First-principles data

Within DFT (r2SCAN), Sc7Pd3H8 (P4/mmm) is found to have a crystallographic density D_x of 4.97 g/cc, a formation energy with respect to competing phases of 10 meV/atom, a cohesion energy of 4.08 eV/atom and a DOS at the Fermi level of 0.39 per eV per atom.